Within PBEsol, Fe substituting for Mn (site 1 of 2) in MgMn5O8 (I-4m2) (1 in 10) (remark: not the ground state) is found to have a net spin magnetization integrated over the cell of 40.99 μ_B and a maximum local spin moment of 4.296 μ_B.
Within r²SCAN+rVV10, a neutral Mg vacancy (site 2 of 2) in orthorhombic Mg$_{3}$MnO$_{4}$ (Cmmm) (cell size N$_{atoms}$ = 32) is found to have a net spin magnetization integrated over the cell of 0.000 μ_B and a maximum local spin moment of 4.248 μ_B.
Within LDA, a neutral Sr vacancy in tetragonal Rb$_{2}$SrCaAs$_{2}$ (P$\bar{4}$m2) (cell size N$_{atoms}$ = 24) is found to have a net spin magnetization integrated over the cell of 1.977 μ_B and a maximum local spin moment of 0.160 μ_B.
Substitutional Ag on the Mg site (site 1 of 3) in trigonal Mg$_{3}$CdZn$_{4}$S$_{8}$ (P3m1) (1 of 9 replaced) was studied in r2SCAN (remark: doubtful: the moment doesn't fit the electron count, so bands are partly filled on this k-mesh), where its net spin magnetization integrated over the cell equals 0.630 μ_B and its maximum local spin moment equals 0.133 μ_B.
Within PBEsol, substitutional Fe on the vanadium site in orthorhombic TiVO$_{4}$ (Pca2$_{1}$) (1 of 8 replaced) (remark: doubtful: the moment doesn't fit the electron count, so bands are partly filled on this k-mesh) is found to have a net spin magnetization integrated over the cell of 10.28 μ_B and a maximum local spin moment of 3.632 μ_B.
Within r2SCAN, a neutral Al vacancy (site 2 of 2) in LaFeAl2O6 (R3) (40-atom cell) (remark: not the ground state) is found to have a net spin magnetization integrated over the cell of 17 μ_B and a maximum local spin moment of 4.016 μ_B.
A neutral Se self-interstitial in trigonal CsKSeF$_{6}$ (P312) (cell size N$_{atoms}$ = 27) was studied in PBEsol+SOC (remark: doubtful: the moment doesn't fit the electron count, so bands are partly filled on this k-mesh), where its net spin magnetization integrated over the cell equals 1.839 μ_B, its maximum local spin moment equals 0.969 μ_B and its magnitude of the largest atomic orbital magnetic moment equals 0.042 μ_B.
Within optB88-vdW, substitutional Mn on the Ni site in trigonal PdCo$_{2}$NiGe$_{2}$ (P3m1) (1 of 6 replaced) (remark: doubtful) is found to have a net spin magnetization integrated over the cell of 5.605 μ_B.
Within N12, a neutral O vacancy (4-fold site) in orthorhombic CaFeGaO$_{4}$ (Cmcm) (cell size N$_{atoms}$ = 28) (remark: doubtful: the moment doesn't fit the electron count, so bands are partly filled on this k-mesh) is found to have a net spin magnetization integrated over the cell of 1.084 μ_B and a maximum local spin moment of 3.709 μ_B.
Within vdW-DF, Ge substituting for S in PtS (P42/mmc) (1 in 16) (remark: doubtful: the moment doesn't fit the electron count, so bands are partly filled on this k-mesh) is found to have a net spin magnetization integrated over the cell of 0.949 μ_B and a maximum local spin moment of 0.136 μ_B.
In substituting for Ir in IrNi7 (Fm-3m) (1 in 4) was studied in HISS (remark: doubtful), where its net spin magnetization integrated over the cell equals 28.27 μ_B.
Within PBEsol, Cu substituting for Fe in LiFePO4 (Cmcm) (1 in 4) is found to have a net spin magnetization integrated over the cell of 13 μ_B and a maximum local spin moment of 3.586 μ_B.
A neutral La self-interstitial in cubic Fr$_{2}$LaAgBr$_{6}$ (Fm$\bar{3}$m) (cell size N$_{atoms}$ = 40) was studied in TASK, where its net spin magnetization integrated over the cell equals 1 μ_B and its maximum local spin moment equals 0.345 μ_B.
Within r²SCAN+rVV10, substitutional B on the Si site in melilite-type strontium zinc silicate (1 of 8 replaced) is found to have a net spin magnetization integrated over the cell of 1 μ_B and a maximum local spin moment of 0.547 μ_B.
Within PBEsol, substitutional Zr on the Cu site in chalcopyrite copper gallium selenide (1 of 8 replaced) (remark: doubtful: the moment doesn't fit the electron count, so bands are partly filled on this k-mesh) is found to have a net spin magnetization integrated over the cell of 1.22 μ_B and a maximum local spin moment of 0.403 μ_B.
Substitutional O on the F site (site 3 of 3) in orthorhombic Mg$_{2}$AgF$_{5}$ (Cmcm) (1 of 30 replaced) was studied in PBEsol, where its net spin magnetization integrated over the cell equals 1 μ_B and its maximum local spin moment equals 0.278 μ_B.
A neutral In vacancy (site 5 of 5) in trigonal ScIn$_{5}$N$_{6}$ (P3m1) (cell size N$_{atoms}$ = 36) was studied in HSE06, where its net spin magnetization integrated over the cell equals 3 μ_B and its maximum local spin moment equals 0.560 μ_B.
Within LDA, a neutral In vacancy in monoclinic In$_{2}$STe$_{2}$ (Cm) (cell size N$_{atoms}$ = 35) is found to have a net spin magnetization integrated over the cell of 1 μ_B and a maximum local spin moment of 0.404 μ_B.
Li substituting for Sn in Cd3SnSe4 (I-42m) (1 in 4) was studied in LDA (remark: doubtful), where its net spin magnetization integrated over the cell equals 0.297 μ_B and its maximum local spin moment equals 0.052 μ_B.
Substitutional Sb on the Se site (next to 3 Mg and 1 Zn) in trigonal MgZn$_{5}$S$_{4}$Se$_{2}$ (P3m1) (1 of 6 replaced) was studied in PBEsol (remark: doubtful: the moment doesn't fit the electron count, so bands are partly filled on this k-mesh), where its net spin magnetization integrated over the cell equals 0.750 μ_B and its maximum local spin moment equals 0.194 μ_B.
Substitutional Ti on the Bi site in triclinic AgP$_{2}$BiS$_{6}$ (P$\bar{1}$) (1 of 4 replaced) was studied in r2SCAN, where its net spin magnetization integrated over the cell equals 1 μ_B and its maximum local spin moment equals 0.857 μ_B.
Substitutional As on the O site (site 1 of 2) in tetragonal strontium aluminum niobate (Sr$_{2}$AlNbO$_{6}$) (I4/m) (1 of 24 replaced) was studied in MGGAC, where its net spin magnetization integrated over the cell equals 1.018 μ_B and its maximum local spin moment equals 0.374 μ_B.
Within PBEsol, the neutral F interstitial in monoclinic VTaO$_{4}$ (C2/m) (cell size N$_{atoms}$ = 36) (remark: doubtful: it relaxed to a cell whose proportions differ from the given one's by over 8%) is found to have a net spin magnetization integrated over the cell of 11 μ_B and a maximum local spin moment of 1.409 μ_B.
A neutral Mn vacancy (6-fold site) in trigonal Nb$_{6}$Mn$_{3}$O$_{11}$ (P$\bar{3}$m1) (cell size N$_{atoms}$ = 40) was studied in r2SCAN (remark: not the ground state), where its net spin magnetization integrated over the cell equals 23 μ_B and its maximum local spin moment equals 4.344 μ_B.